Within DFT (PBEsol), a (110) film of MnNi3Ga (about 8 Å thick (on the ordered crystal's own axes)) is found to have a lattice parameter a of 4.252 Å, a unit-cell parameter b of 6.784 Å, a mean nearest-neighbour (NN) spacing of 2.393 Å and a geometric thickness (center to center of the outermost atoms) of 6.946 Å. Within MS-PBEl, the Ca6NiSb2 (10-10) surface [P-62m] (slab thickness = 14.2 Å) (remark: doubtful: it includes the strain energy of another functional's geometry) is found to have a surface energy per unit area of 0.50 J m⁻². Within GAM, the (100) surface of RbIO2F2 [Pca21] (12.7 Å film) is found to have an electron affinity of 1.75 eV. Within r2SCAN+D3(BJ)-ATM, the VAlF5 (001) surface [Immm] (slab thickness = 11.3 Å) is found to have a magnetic moment per atom of 0.43 μB/atom. Within optB88-vdW, a two-dimensional crystal of LuSbI6 [C2] (2-layer stack) is found to have an electron affinity of 3.68 eV. Y substituting for La (3-fold site) in LaB2C [R-3m] (1 in 6) was studied in DFT (PBEsol), where its energy of substitution equals -0.35 eV. An aluminum dopant on an iron site (Al_Fe) (next to 3 Co, 7 Fe and 4 Ge) in Fe4CoGe2 [R-3m] (site fraction 1/16) was studied in PBEsol+DMFT, where its highest long-lived on-site d-electron moment in the paramagnetic (PM) phase equals 2.194 μB and its instantaneous d-shell moment (maximum over sites) equals 2.516 μB. A two-dimensional crystal of USeO5 [P21/m] (1L) was studied in HSE06+D3(BJ), where its electron affinity equals 3.99 eV. AuAlTe2 [I-42d] was studied in DFT-LDA, where its B_0 equals 63 GPa. A (110)-oriented film of NiCu4 (thickness ≈ 8 Å, indexed as {210} in the underlying cubic cell, Ru substituted for the outermost Cu) was studied in DFT (r2SCAN), where its magnetic moment per atom equals 0.61 μB/atom. An indium dopant on a silver site (In_Ag) in AgCu6 [R-3] (site fraction 1/4) was studied in hybrid DFT (HSE06), where its D(E) averaged from about 0.4 eV below to about 0.4 eV above E_F equals 0.228 states/eV per atom. Within TM, a niobium dopant on a vanadium site (Nb_V) (site 2 of 2) in V2WMoSi8 [P2/m] (site fraction 1/4) (remark: doubtful: it includes the strain energy of another functional's geometry) is found to have an energy of substitution of 0.07 eV. Within rVV10, CdAt2 [C2/m] is found to have a Hill shear modulus of 8.27 GPa, a VRH Young's modulus of 21.86 GPa and a VRH Poisson's ratio of 0.322. Within DFT (PBEsol), Pt12Co2Ni [I4/m] is found to have a heat of formation of -0.03 eV atom⁻¹. Within DFT (r2SCAN), a neutral Mg vacancy in MgCdZnSe3 [Cm] (36-atom cell, from the pure elements) is found to have a defect formation energy of 5.32 eV. the HfPtPd2 (100) surface [I4/mmm] (slab thickness = 9.9 Å) was studied in DFT (PBEsol), where its surface energy per unit area equals 2.26 J m⁻². Si substituting for Ga (site 1 of 3) in In3Ga3Al2P8 [Pm] (1 in 6) was studied in hybrid DFT (HSE06) (remark: doubtful), where its total spin moment m_s of the cell equals 0.000 μB and its maximum local spin moment equals 0.000 μB. Within HISS+SOC, a (10-10)-oriented film of V2W (thickness ≈ 11 Å, indexed as {211} in the underlying cubic cell, Cr substituted for the outermost V) is found to have a computed bandgap energy of 0.00 eV. A gallium dopant on a tin site (Ga_Sn) in orthorhombic perovskite cadmium metastannate (site fraction 1/8) was studied in DFT (r2SCAN), where its energy of substitution equals 1.88 eV. Within DFT (PBEsol), a cobalt dopant on a scandium site (Co_Sc) in yttrium orthoscandate [Pnma] (site fraction 1/8) (remark: doubtful) is found to have a computed maximum gap around the Fermi energy of 1.505 eV. When YScO3 (phase not stated) is measured, the band gap is 5.8 eV (film, co-sputtered on Ge). A zinc dopant on a cadmium site (Zn_Cd) in ordered Cd0.25Hg0.75Se [I-42m] (site fraction 1/4) was studied in PET-MAD-S 1.6 (machine-learned potential), where its energy of substitution equals -0.13 eV. Within PET-MAD-S 1.6 (machine-learned potential), the HgP2 (001) surface [P43212] (slab thickness = 14.7 Å) is found to have a surface energy per unit area of 0.41 J m⁻². Within r2SCAN+rVV10+SOC, the (100) surface of Y3PSb2 [I4/mmm] (6.3 Å film) (remark: doubtful: the average over energy may be far from the value at the Fermi level itself, and can even change the other way) is found to have a D(E) averaged from about 0.2 eV below to about 0.2 eV above E_F of 0.406 states/eV per atom. A tellurium dopant on a selenium site (Te_Se) (3-fold site) in Chevrel-phase Mo3Se4 (6.25% Te substitution) was studied in DFT-LDA, where its computed maximum gap around the Fermi energy equals 1.057 eV and its computed occupied-unoccupied gap equals 0.000 eV. Experimentally, undoped Mo3Se4 (Chevrel phase, R-3) has a band gap of 0 eV (a metal, no gap). Within hybrid DFT (HSE06), the Al2TeSe4 (101) surface [I4/m] (slab thickness = 9.7 Å) is found to have a surface energy per unit area of 0.24 J m⁻². The neutral lanthanum vacancy (V_La) (site 1 of 2) in La8Sn5Te [I-4] (28-atom simulation cell) was studied in DFT (r2SCAN), where its D(E) averaged from about 0.4 eV below to about 0.4 eV above E_F equals 0.604 states/eV per atom. Within DFT (PBEsol), Pt2NiCu9 [P-3m1] is found to have a minimum optical phonon frequency ω_min at the Γ point (imaginary modes negative) of 74.70 1/cm. The neutral sulfur vacancy (V_S) (site 3 of 3) in Sc8P3S4 [C2/m] (30-atom simulation cell) was studied in DFT (r2SCAN), where its D(E) averaged from about 0.4 eV below to about 0.4 eV above E_F equals 0.447 states/eV per atom. K2Cd3SnP4 [Cm] was studied in DFT (PBEsol), where its B_0 equals 38 GPa. Within DFT (PBEsol), a neutral gold antisite on the indium site (Au_In) (site 1 of 5) in Au3In5Sn [P3m1] (36-atom simulation cell) is found to have a D(E) averaged from about 0.4 eV below to about 0.4 eV above E_F of 0.349 states/eV per atom. A chromium dopant on a niobium site (Cr_Nb) in calcium pyroniobate [Fd-3m] (site fraction 1/8) was studied in GAM, where its total spin moment m_s of the cell equals 1.03 μB and its maximum local spin moment equals 1.734 μB. W4Mn [I4/m] was studied in HISS, where its computed bandgap energy equals 0.00 eV.